DFT results

Calculations on dichlorodimethylsilane adsorbed on NH2/NH-terminated amorphous Si3N4 (4.3 NH2/nm², 4.3 NH/nm²) (at a gas pressure of 10 Pa, in a 1.16 nm² simulation cell) with transition-state theory on HSE06-D3(BJ)//r²SCAN+rVV10 (remark: not checked against measurements; one patch of a glass that a learned potential made; the slab has a lower form) yield a base-10 logarithm of the equilibrium fractional coverage of the intact adsorbate at 250 °C, without reactions of -6.7. Calculations on bis(cyclopentadienyl)dihydridomolybdenum adsorbed on a full inhibitor layer of acetylacetone (enol) (bound by Hacac → C5H7O2* + ½ H2; 2.7 per nm²) on bare W(110) slab (at a gas pressure of 10 Pa, in a 1.48 nm² simulation cell) with transition-state theory on rev-vdW-DF2//r²SCAN+rVV10 (remark: not checked against measurements; with estimated vibrations) yield a base-10 logarithm of the equilibrium fractional coverage of the intact adsorbate at 250 °C, without reactions of -9.3. Calculations on TiCl4 adsorbed on a full inhibitor layer of butanethiol (bound by BuSH → C4H9S* + ½ H2; 5.7 per nm²), less one molecule per cell, on bare Ru(0001) slab (at a gas pressure of 10 Pa, in a 1.57 nm² simulation cell) with transition-state theory on optB88-vdW//r²SCAN+rVV10 (remark: not checked against measurements; each molecule is taken to wait as the bound ion; it binds more strongly between the inhibitors; the adsorbed precursor is ionized, so this holds only at about one per cell; with estimated vibrations) yield a base-10 logarithm of the equilibrium fractional coverage of the intact adsorbate at 250 °C, without reactions of -2.8. Calculations on bis(ethylcyclopentadienyl)ruthenium adsorbed on a full inhibitor layer of butanoic acid (bound by nPrCOOH + OH* → C4H7O2* + H2O; 0.7 per nm²) on methylated amorphous SiO2 (a model of SiOCH), with 2.8 Si-CH3 and 1.4 OH per nm² (1.45 nm² cell, gas at 10 Pa) with transition-state theory on ωB97M-V//r²SCAN+rVV10 (remark: not checked against measurements; one patch of a glass that a learned potential made; the slab may have a lower form; with estimated vibrations) yield a base-10 logarithm of the equilibrium fractional coverage of the intact adsorbate at 250 °C, without reactions of -7.7. Calculations on aniline adsorbed on TiN(111) ending in a complete oxygen layer at the would-be nitrogen sites, with every third O atom bonded to H (at a gas pressure of 10 Pa, in a 0.93 nm² simulation cell) with transition-state theory on r²SCAN+rVV10 (remark: not checked against measurements) yield a base-10 logarithm of the equilibrium fractional coverage of the intact adsorbate at 250 °C, without reactions of -5.1. With transition-state theory on r²SCAN+rVV10, we obtain for tetrakis(ethylmethylamido)hafnium adsorbed on a full inhibitor layer of butanethiol (bound by BuSH + OH* → C4H9S* + H2O; 3.3 per nm²) on amorphous HfO2 film surface with an areal OH density of 6.7/nm² (at a gas pressure of 10 Pa, in a 1.19 nm² simulation cell) (remark: not checked against measurements; one patch of a glass that a learned potential made; with estimated vibrations) a base-10 logarithm of the equilibrium fractional coverage of the intact adsorbate at 250 °C, without reactions of -9.3. Calculations on RuO4 adsorbed on bare Mo(110) slab (at a gas pressure of 10 Pa, in a 1.12 nm² simulation cell) with transition-state theory on optB88-vdW//r²SCAN+rVV10 (remark: not checked against measurements) yield a base-10 logarithm of the equilibrium fractional coverage of the intact adsorbate at 250 °C, without reactions of 0.0. Calculations on HfCl4 adsorbed on a full inhibitor layer of pivalic acid (bound by tBuCOOH → C5H9O2* + ½ H2; 3.4 per nm²), less one molecule per cell, on bare Cu(111) slab (at a gas pressure of 10 Pa, in a 1.48 nm² simulation cell) with transition-state theory on rev-vdW-DF2//r²SCAN+rVV10 (remark: not checked against measurements; the inhibitors move aside, over an unknown barrier; with estimated vibrations) yield a base-10 logarithm of the equilibrium fractional coverage of the intact adsorbate at 250 °C, without reactions of 0.0. With transition-state theory on r²SCAN+rVV10, we obtain for acetylacetone (enol) adsorbed on amorphous Ta2O5 film surface with an areal OH density of 4.7/nm² (at a gas pressure of 10 Pa, in a 1.27 nm² simulation cell) (remark: not checked against measurements; one patch of a glass that a learned potential made; the slab has a lower form) a base-10 logarithm of the equilibrium fractional coverage of the intact adsorbate at 250 °C, without reactions of -2.5. With transition-state theory on ωB97M-V//r²SCAN+rVV10, we obtain for H2 adsorbed on a-Al2O3 surface terminated by OH (7.2 nm⁻²), with Ru(dmbd)(CO)2 chemisorbed through loss of CO from Ru(dmbd)(CO)3 (at a gas pressure of 10 Pa, in a 1.11 nm² simulation cell) (remark: not checked against measurements; one patch of a glass that a learned potential made; the slab has a lower form) a base-10 logarithm of the equilibrium fractional coverage of the intact adsorbate at 250 °C, without reactions of -7.1.